Within r²SCAN + Landauer transport, the Σ3 (44-5)/(-2-27)[1-10] asymmetric tilt grain boundary in bcc W (remark: this method missed its lab check; may not be converged) is found to have a specific resistance of 1.14 fΩ m², a mean electron reflection probability (incident from the (44-5) grain) of 48.8 %, a mean electron reflection probability (incident from the (-2-27) grain) of 50.0 % and a Landauer conductance per area of 0.4318 ×10¹⁵ S/m².
A Ga atom (bonded to 6 O; 3.67 Å from the defect) at interstitial H (charge -1; as H on metal; nearest metals Ga at 1.6 Å, Ga at 2.5 Å, Ga at 2.6 Å, Ga at 2.8 Å and Ga at 3.7 Å) in amorphous Ga2O3 was studied in HSE06 on r²SCAN geometries (remark: such values missed their lab check; a learned potential made the glass; usually not the lowest form at this charge; includes a lasting rearrangement of the glass), where its quadrupole coupling C_Q of ⁷¹Ga equals -22.8 MHz.
Within PBE0-D3(BJ)/SMD//B3LYP-D4, the aqueous cleavage of the In-O bond of In(OH)2(H2O)-OSi(OH)3 (a cluster model of a silicate of In) by acid hydrolysis with H3O⁺ (3 further explicit waters, etchant at 1 mol/L, hydrolysis) (remark: this method missed its lab check; the metal has fewer neighbors than in many solids, so may react far more easily than its film; the metal may hold too few waters; ωB97M-V's barriers on metals are below measured ones; forms with a further bridge, which can be much lower, were left out) is found to have a Gibbs energy barrier at 25 °C (largest rise from the reactants or any minimum reached first) of 36.7 kJ/mol and a log10 of the Eyring rate per bond in s⁻¹ (25 °C, 1 mol/L of etchant) of 6.4.
The H–F complex (H_i–F_O) in hafnon (hafnium orthosilicate) (in its lowest form at each charge) was studied in DD-r²SCAN (remark: not checked against measurements), where its relaxation volume (charge 0) equals 2.2 Å³, its slope of the formation energy with tensile biaxial strain in the (001) plane (charge 0) equals 0 meV/%, its slope of the formation energy with tensile strain under uniaxial stress along [100] (charge 0, minimum over orientations) equals -7 meV/% and its slope of the formation energy with tensile strain under uniaxial stress along [100] (charge 0, maximum over orientations) equals 7 meV/%.
Within ωB97M-V//r²SCAN+rVV10, B2H6 adsorbed on amorphous InGaZnO4 with 6.9 OH per nm² (coverage 0.86 per nm², reacted: split into B2H5 (on O) and H (on Ga), 1 B-H bond opened) (remark: not checked against measurements; one small patch, and a learned potential made the glass; the surface is metastable, as it has a lower form; other products may be lower) is found to have a reactive adsorption energy from the gas (negative if exothermic) of -1.51 eV.
An In atom (bonded to 5 O; 3.65 Å from the defect) at an O vacancy (charge 0; the missing O was bonded to 3 In and 1 Zn; nearest metals Zn at 1.6 Å, In at 2.0 Å, In at 2.2 Å, In at 2.4 Å and In at 3.6 Å) in amorphous multicomponent oxide with In, Ga and Zn cations in a mole ratio of 5:1:3 was studied in r²SCAN (remark: not checked against measurements; a learned potential made the glass; it may ionize in a larger cell; with the core hole its sign may differ), where its initial-state In 1s binding-energy shift (relative to its element's mean in the defect-free film) equals -0.37 eV and its initial-state In 1s binding-energy shift (relative to the same atom without the defect) equals -0.04 eV.
Within r²SCAN-D4//ωB97X-D3(BJ), gaseous Fe(dmbd) (name: (2,3-dimethylbutadiene)iron) (remark: not checked against measurements; a ground state's spin is unsure; the ion may have a lower form) is found to have an adiabatic electron affinity of 0.54 eV and an anion vertical detachment energy of 0.86 eV.
wz-AlN:Mg,Ti with 16.7% Mg and 16.7% Ti as percentages of all cation sites ((0001) film at -1% biaxial strain, one quasi-random Al32Mg8Ti8N48 cell, single domain) was studied in r²SCAN+rVV10 (remark: not checked against measurements), where its piezoelectric constant e33 equals 1.60 C/m², its piezoelectric constant e31 equals -0.64 C/m², its piezoelectric constant e15 equals -0.30 C/m² and its piezoelectric constant e31,f of a clamped film equals -1.31 C/m².
an isolated pair of neutral V and Kr atoms (lowest electronic state found, relative to the separate atoms) was studied in scalar-relativistic ωB97M-V (remark: not checked against measurements), where its interaction energy (0.6 Å apart) equals 803.9 eV, its interaction energy (0.7 Å apart) equals 493.8 eV, its interaction energy (0.8 Å apart) equals 310.2 eV, its interaction energy (0.9 Å apart) equals 196.2 eV, its interaction energy (1 Å apart) equals 127.1 eV and its interaction energy (1.1 Å apart) equals 84.13 eV.
Within ωB97M-V//ωB97X-D3(BJ), the gas-phase dissociative electron attachment e⁻ + TeMe(NCO) → TeMe⁻ + NCO (remark: not checked against measurements) is found to have a thermochemical threshold energy at 0 K of 0.89 eV.
gaseous NiCl(NH2) (name: amidochloronickel) was studied in ωB97M-V without VV10//ωB97X-D3(BJ), where its dipole moment equals 3.69 D.
Within rev-vdW-DF2, SiCl3I* → SiCl3* + I* on Si-terminated C54-TiSi2(111) (8.8 preadsorbed Si/nm²) (1.36 nm² cell) (remark: this method missed its lab check on clean surfaces' barriers; it binds differently on the clean surface) is found to have an energy of the transition state less that on the clean surface, both relative to the gas of 0.16 eV.